Simulation summary

[r2SCAN+SOC] Ga2AuPt3Mg4 [C2, monoclinic], (001) biaxial strain, ε∥ = +3%, ε⊥ = 0: electronic density of states near the Fermi level (within about 0.2 eV) = 0.297 states/eV per atom, E_strain = 23.88 meV atom⁻¹, mean in-plane stress σ∥ (positive = tensile) = 6.618 GPa
[DFT-LDA] Si5C [Imm2]: electronic density of states near the Fermi level (within about 0.2 eV) = 0.080 states/eV per atom, direction-averaged Drude plasma frequency = 1.568 eV, ρ × λ (directional average) = 92.72 10⁻¹⁶ Ω m²
[r²SCAN] LiNa3H4Te4 [P1, triclinic] (remark: doubtful): softest optical mode frequency at q = 0 (negative if unstable) = 29.17 cm^-1, mean clamped-ion dielectric constant = 3.211, direction-averaged n(0) = 1.792
[r²SCAN] Nb2W4C3Si3 [P3m1, trigonal]: phonon contribution to the basal-plane electrical resistivity at 300 K = 75.38 μΩ-cm, 300 K lattice-scattering resistivity along c = 570.4 μΩ-cm, λ = 0.584, electron mean free path at 300 K = 2.856 nm
[r²SCAN] PbGe7 [I-42m]: ΔEf = 0.09 eV/atom
[MS1] AlInB2N4 [Pm, monoclinic], -2.25% [001] uniaxial strain: calculated minimum direct energy gap = 2.575 eV
[HISS] CoFCl [P2_1/m, monoclinic]: magnetic moment = 1.00 μB/atom
[BLYP] BiInSbTe [P-1, triclinic]: electronic density of states near the Fermi level (within about 0.4 eV) = 0.353 states/eV per atom
[r2SCAN0] GaAl4As5 [I-4m2]: calculated band gap = 2.87 eV
[PET-OMAD-S (machine-learned potential)] Al3Pd5 [Cmmm, orthorhombic]: volume = 14.1 Å3/atom
[r²SCAN] SiC [Imm2, orthorhombic], at 2 GPa: softest optical mode frequency at q = 0 (negative if unstable) = 324.1 cm^-1
[GGA-PBEsol] zinc-blende GaN: ε(0) = 10.6 [experiment: static permittivity 9.3 (zincblende)]
[GGA-PBEsol] ScHfN [P-6m2]: elastic stiffness coefficient c33 = 244.2 GPa, elastic stiffness coefficient c44 = 48.68 GPa, direction-averaged Drude plasma frequency = 2.386 eV, ab-plane unscreened plasma frequency = 2.612 eV, Drude plasma energy ħω_p along the c axis = 1.853 eV, ρ × λ (directional average) = 28.21 10⁻¹⁶ Ω m²
[AM05] AgNaLa2Ba2S6 [Amm2, orthorhombic]: electron effective mass = 0.75 m_0
[HSE] Ru4NbHfTi2 [P4/mmm, tetragonal]: volume = 15.2 Å3/atom
[PET-OMAD-S (machine-learned potential)] Zn3Pd2Mg [P6/mmm, hexagonal] (remark: without LO-TO splitting): highest-frequency Γ mode without LO–TO splitting = 289 cm^-1
[GGA-PBEsol] CsK2I3 [P-3m1] (remark: without LO-TO splitting): highest-frequency Γ mode without LO–TO splitting = 124 cm^-1
[r²SCAN] B7N2P4As [R3m]: hole eff. mass (directional harmonic avg.) = 0.319 m_0
[GGA-PBEsol] Co2SrAs2 [I4/mmm, tetragonal]: electronic density of states near the Fermi level (within about 0.2 eV) = 0.731 states/eV per atom, spin polarization ratio near the Fermi energy = 30.62 %, largest on-site spin moment = 0.391 μ_B
[optPBE-vdW] PdTiZr [P4/nmm, tetragonal], (001)-plane biaxial strain: +1.6%: volume = 18.4 Å3/atom
[HSE] Ti2W2CN3 [Pmm2]: volume = 10.0 Å3/atom
[rev-vdW-DF2] AlGaIn3P5 [Cm, monoclinic], at 6 GPa: volume = 22.3 Å3/atom
[GGA-PBEsol] Sr5CaO6 [C2/m]: volume = 16.3 Å3/atom
[r2SCAN+rVV10] Pd7V [I4/mmm, tetragonal], +2% [110] uniaxial strain: electronic density of states near the Fermi level (within about 0.2 eV) = 0.883 states/eV per atom
[rev-vdW-DF2] GaAuBaGe2 [I-4m2, tetragonal] (remark: doubtful: it includes the strain energy of another functional's geometry): ΔEf = -0.47 eV/atom
[HSE] stannite HgCu2GeS4, (110)-plane biaxial strain: -1%: calculated minimum direct energy gap = 1.180 eV, E_strain = 1.689 meV atom⁻¹, mean in-plane stress σ∥ (positive = tensile) = -1.346 GPa [experiment: unstrained HgCu2GeS4 (high-temperature orthorhombic, Pmn21): band gap 1.6 eV]
[HSE12s] Sr3Bi2 [P-3m1]: volume = 40.9 Å3/atom
[GGA-PBEsol] ZnCs2F5 [P4/mmm, tetragonal], (001)-plane biaxial strain: +2% (remark: doubtful: the average over energy may be far from the value at the Fermi level itself, and can even change the other way): electronic density of states near the Fermi level (within about 0.2 eV) = 0.877 states/eV per atom
[MS2] Pd2Ta [Immm, orthorhombic], (001)-plane biaxial strain: +2.4%: avg. Fermi velocity vF = 4.904 10⁵ m/s
[r²SCAN] Sn3NO4F3 [R3] (remark: doubtful): hole eff. mass (directional harmonic avg.) = 3.535 m_0
[GGA-PBEsol] Ga2MgSe4 [Fd-3m, cubic] (remark: without LO-TO splitting): highest-frequency Γ mode without LO–TO splitting = 282 cm^-1
[DSH] HfGeO4 [Pmmm, orthorhombic]: calculated band gap = 4.18 eV